PW91 run on Mo (Im-3m), +1.2% uniaxial strain along [111] finished: D(E) averaged from about 0.2 eV below to about 0.2 eV above EF = 0.623 states/eV per atom, mean magnitude of the group velocity on the Fermi surface = 8.080 10⁵ m/s